(100)-oriented beta-NaFeO2-type MgN₂Sn surface, 14.8 Å slab | MS2 | ionization energy 4.8 eV